We ran r2SCAN+U on Br1 Mn1 O2 Sr1 (No. 63) and found that its distance to the next valence band of its spin is 0.00 eV.

When Ge1 Se4 Tl2 U1 (No. 10) is calculated with r2SCAN+rVV10, the distance to the next valence band of its spin is 0.30 eV.

We ran r2SCAN+rVV10 on Ag1 In1 Mn1 Te3 (No. 8) and found that its distance to the next valence band of its spin is 0.17 eV.

When MgFe2O4 (C2/m) is calculated with r2SCAN+U, the distance to the next valence band of its spin is 0.16 eV.

We ran r2SCAN on In1 O6 Te1 Zn2 (No. 15) and found that its distance to the next valence band of its spin is 2.30 eV.

When C10H6Br2Cl2CuF2N2 (P21/c) is calculated with r2SCAN+rVV10, the distance to the next valence band of its spin is 0.00 eV and the distance to the valence top of the other spin is 0.66 eV.

We ran r2SCAN on Li1 Na4 O6 Os1 (No. 12) and found that its distance to the next valence band of its spin is 1.16 eV.

We ran r2SCAN+U on Co1 Nb1 O7 Sr3 (No. 41) and found that its distance to the next valence band of its spin is 0.68 eV.

We ran r2SCAN on Gd4 Hf3 O12 (No. 2) and found that its distance to the next valence band of its spin is 0.03 eV.

When Cl5 Cs2 F1 V1 (No. 107) is calculated with r2SCAN+U+rVV10, the distance to the next valence band of its spin is 0.18 eV.

When Bi1 Cr1 F5 (No. 15) is calculated with r2SCAN+U, the distance to the next valence band of its spin is 0.00 eV.

When Br1 Cl1 Eu2 H2 (No. 99) is calculated with r2SCAN, the distance to the next valence band of its spin is 0.00 eV.

When K2NpTe3 (C2/m) is calculated with r2SCAN+rVV10, the distance to the next valence band of its spin is 0.00 eV.

We ran r2SCAN+rVV10 on Ag1 Br6 K1 Tc1 (No. 163) and found that its distance to the next valence band of its spin is 0.00 eV.

We ran r2SCAN+rVV10 on Br4 Cu1 K1 Tl1 (No. 11) and found that its distance to the next valence band of its spin is 0.00 eV.

We ran r2SCAN on Ba2 O6 Pb1 Yb1 (No. 2) and found that its distance to the next valence band of its spin is 0.01 eV.

We ran r2SCAN+U on MgTi2VO6 (R3) and found that its distance to the next valence band of its spin is 0.10 eV.

We ran r2SCAN+rVV10 on Ba2 Mn1 Se3 (No. 63) and found that its distance to the next valence band of its spin is 0.00 eV.

We ran r2SCAN on SrCu2(BO3)2 (I4/mcm) and found that its distance to the next valence band of its spin is 0.13 eV.

We ran r2SCAN+rVV10 on FeC6H2O4N2·2H2O (No. 2) and found that its distance to the next valence band of its spin is 1.05 eV.

When FeCm2SbO7 (Imma) is calculated with r2SCAN+U, the distance to the next valence band of its spin is 0.27 eV.

We ran r2SCAN on Cs7 Cu6 F19 (No. 14) and found that its distance to the next valence band of its spin is 0.00 eV.

We ran r2SCAN+rVV10 on RbAuNpSe3 (Cmcm) and found that its distance to the next valence band of its spin is 0.00 eV.

We ran r2SCAN on Gd1 O9 Ta3 (No. 62) and found that its distance to the next valence band of its spin is 0.04 eV.

When Ag1 Ba1 Co1 F6 (No. 1) is calculated with r2SCAN+U, the distance to the next valence band of its spin is 0.00 eV.

When F4 Li1 Ni1 (No. 12) is calculated with r2SCAN+U, the distance to the next valence band of its spin is 0.14 eV.

When NaGaPaCl6 (P-31c) is calculated with r2SCAN+rVV10, the distance to the next valence band of its spin is 0.00 eV and the distance to the valence top of the other spin is 1.59 eV.

When Fe1 O6 Ta1 Zr1 (No. 102) is calculated with r2SCAN+U, the distance to the next valence band of its spin is 0.18 eV.

When Ca2 Mn1 O6 Ta1 (No. 11) is calculated with r2SCAN+U, the distance to the next valence band of its spin is 0.00 eV.

When CoN2F2 (P-3m1) is calculated with r2SCAN+rVV10, the distance to the next valence band of its spin is 0.00 eV.

When CoMoO3(SeO3)·H2O (No. 2) is calculated with r2SCAN+U, the distance to the next valence band of its spin is 0.01 eV.

When Cs3LaNp2Te6 (C2/m) is calculated with r2SCAN+rVV10, the distance to the next valence band of its spin is 0.08 eV.